| Compound | Symmetry | System | Method | Result |
|---|---|---|---|---|
| YSc2Pt9 | P4/mmm | V_Pt× (site 3 of 4), supercell of 24 atoms | HSE06 | density of states within about 0.4 eV of the Fermi energy 0.532 states/eV per atom |
| Ga3BNAs3 | P1 | neutral As vacancy (next to 4 Ga), 32-atom cell | HISS | density of states within about 0.4 eV of the Fermi energy 0.139 states/eV per atom |
| CrNbCN | R3m | - | BEEF-vdW | density of states within about 0.4 eV of the Fermi energy 0.361 states/eV per atom; spin polarisation near the Fermi level -3.79 %; maximum local spin moment 2.197 μ_B |
| MgPtPd2 | P4/mmm | Au_Pd, sublattice concentration 1/16 | PBEsol | density of states within about 0.4 eV of the Fermi energy 0.816 states/eV per atom |
| ScNbPd6 | P4/mmm | Au substituting for Pd (next to 4 Nb and 8 Pd), 1 in 24 | r²SCAN+rVV10 | density of states within about 0.4 eV of the Fermi energy 0.519 states/eV per atom |
| SrAgZnSi2 | I-4m2 | - | r2SCAN | density of states within about 0.4 eV of the Fermi energy 0.216 states/eV per atom |
| TiAuAl2 | P4/mmm | Zr substituting for Ti, 25% Zr | AM05+SOC | density of states within about 0.4 eV of the Fermi energy 0.466 states/eV per atom |
| MgLa2CBi | P4/mmm | - | r²SCAN+SOC | density of states within about 0.4 eV of the Fermi energy 0.429 states/eV per atom |